DFT results

[PET-OMat-S (machine-learned potential)] Zr3PtPd2Al3 [P-62m] (remark: doubtful: it relaxed to a cell whose proportions differ from the given one's by over 8%): C44 = 71.20 GPa, VRH Poisson's ratio = 0.387, polycrystalline P-wave velocity = 4.835 km/s, polycrystalline transverse sound velocity = 2.075 km/s, θD from elastic constants = 266.7 K
[r2SCAN] stishovite (SiO2): C44 = 258.7 GPa, VRH Poisson's ratio = 0.206, polycrystalline P-wave velocity = 12.02 km/s, polycrystalline transverse sound velocity = 7.313 km/s, θD from elastic constants = 1213 K [observed: C44 252 GPa (stishovite (rutile structure), 298 K), Poisson's ratio 0.217 (stishovite), longitudinal speed of sound 11.92 km/s (stishovite, 300 K), transverse speed of sound 7.16 km/s (stishovite, 300 K), Debye temperature 1217 K (stishovite, from elastic constants, from room-temperature mean sound velocity)]
[EAM (force field)] CoNiCu4 [P3m1]: C44 = 48.81 GPa, VRH Poisson's ratio = 0.316, polycrystalline P-wave velocity = 4.946 km/s, polycrystalline transverse sound velocity = 2.564 km/s, θD from elastic constants = 377.9 K
[MACE-MPA-0 (machine-learned potential)] CaGeSeO6 [P312]: C44 = 40.80 GPa, VRH Poisson's ratio = 0.284, polycrystalline P-wave velocity = 6.596 km/s, polycrystalline transverse sound velocity = 3.621 km/s, θD from elastic constants = 523.6 K
[PET-OMAD-S (machine-learned potential)] Nb3Si5C8 [P3m1]: C44 = 39.61 GPa, VRH Poisson's ratio = 0.332
[PBEsol] PdCuGa [I4mm]: C44 = 73.30 GPa
[MACE-MPA-0 (machine-learned potential)] Pd2Si [P-62m]: C44 = 86.85 GPa, VRH Poisson's ratio = 0.370, polycrystalline P-wave velocity = 5.093 km/s, polycrystalline transverse sound velocity = 2.316 km/s, θD from elastic constants = 319.1 K [observed: Debye temperature 337 K (calorimetric, low-temperature specific heat)]
[MACE-MPA-0 (machine-learned potential)] CsAg3Te2 [C2/m] (remark: doubtful: it relaxed to a cell whose proportions differ from the given one's by over 8%): C44 = 9.56 GPa, VRH Poisson's ratio = 0.284, polycrystalline P-wave velocity = 2.055 km/s, polycrystalline transverse sound velocity = 1.128 km/s, θD from elastic constants = 109.2 K
[PET-OMat-S (machine-learned potential)] Sc4Ni2ZnGa [R-3m]: C44 = 31.37 GPa, VRH Poisson's ratio = 0.332, polycrystalline P-wave velocity = 5.115 km/s, polycrystalline transverse sound velocity = 2.563 km/s, θD from elastic constants = 330.6 K
[MACE-MPA-0 (machine-learned potential)] LaRu2Sb2 [I4/mmm]: C44 = 30.74 GPa, VRH Poisson's ratio = 0.341, polycrystalline P-wave velocity = 4.056 km/s, polycrystalline transverse sound velocity = 1.995 km/s, θD from elastic constants = 238.4 K
[MACE-MPA-0+D3(BJ) (machine-learned potential)] La3Y2LuO9 [P3m1]: C44 = 22.05 GPa, VRH Poisson's ratio = 0.357
[SevenNet-0 (machine-learned potential)] NbV2C2 [R-3m]: C44 = 89.14 GPa, VRH Poisson's ratio = 0.347, polycrystalline P-wave velocity = 7.216 km/s, polycrystalline transverse sound velocity = 3.494 km/s, θD from elastic constants = 520.7 K
[PET-OMat-S (machine-learned potential)] Fe4Pt3Ni [P4/mmm]: C44 = 141.1 GPa, VRH Poisson's ratio = 0.262, polycrystalline P-wave velocity = 5.022 km/s, polycrystalline transverse sound velocity = 2.851 km/s, θD from elastic constants = 403.0 K
[PET-OMat-S+D3(BJ) (machine-learned potential)] In2Ga2AlSb5 [I-4m2]: C44 = 30.61 GPa, VRH Poisson's ratio = 0.290, empirically predicted hardness HV = 3.376 GPa, polycrystalline P-wave velocity = 3.765 km/s, polycrystalline transverse sound velocity = 2.046 km/s, θD from elastic constants = 215.8 K
[PET-OMat-S (machine-learned potential)] LaIrZn [P-62m]: C44 = 41.70 GPa, VRH Poisson's ratio = 0.347, polycrystalline P-wave velocity = 3.595 km/s, polycrystalline transverse sound velocity = 1.738 km/s, θD from elastic constants = 210.1 K
[PBEsol] YGaSe2 [R-3m]: C44 = 38.61 GPa, VRH Poisson's ratio = 0.222, polycrystalline P-wave velocity = 3.973 km/s, polycrystalline transverse sound velocity = 2.375 km/s, θD from elastic constants = 267.7 K
[MACE-MPA-0 (machine-learned potential)] YZr2Zn9 [R-3m]: C44 = 50.67 GPa, VRH Poisson's ratio = 0.258, polycrystalline P-wave velocity = 4.524 km/s, polycrystalline transverse sound velocity = 2.583 km/s, θD from elastic constants = 332.8 K
[vdW-DF3-opt2] Cs2InBr5 [P4/mmm]: C44 = 4.98 GPa, VRH Poisson's ratio = 0.301, polycrystalline P-wave velocity = 2.285 km/s, polycrystalline transverse sound velocity = 1.220 km/s, θD from elastic constants = 119.0 K
[PBEsol] Pb5S3Se2 [I4/mmm]: C44 = 18.68 GPa, VRH Poisson's ratio = 0.266, polycrystalline P-wave velocity = 3.528 km/s, polycrystalline transverse sound velocity = 1.992 km/s, θD from elastic constants = 220.4 K
[SevenNet-0 (machine-learned potential)] CaYPd4Al2 [P-6m2]: C44 = 28.43 GPa, VRH Poisson's ratio = 0.349, polycrystalline P-wave velocity = 4.318 km/s, polycrystalline transverse sound velocity = 2.082 km/s, θD from elastic constants = 259.8 K
[MACE-MPA-0 (machine-learned potential)] Ta5Mo3 [P4/mmm]: C44 = 50.36 GPa, VRH Poisson's ratio = 0.369, polycrystalline P-wave velocity = 4.906 km/s, polycrystalline transverse sound velocity = 2.232 km/s, θD from elastic constants = 290.4 K
[PET-OMAD-S (machine-learned potential)] TaWAu [P4/nmm]: C44 = 97.85 GPa, VRH Poisson's ratio = 0.345, polycrystalline P-wave velocity = 4.281 km/s, polycrystalline transverse sound velocity = 2.081 km/s, θD from elastic constants = 272.9 K
[EAM (force field)] Pt4Au3 [R-3m]: C44 = 24.07 GPa, VRH Poisson's ratio = 0.416
[PET-MAD-S 1.6 (machine-learned potential)] Mo2Zn [P-3m1]: C44 = 100.3 GPa, VRH Poisson's ratio = 0.296, polycrystalline P-wave velocity = 5.954 km/s, polycrystalline transverse sound velocity = 3.203 km/s, θD from elastic constants = 431.2 K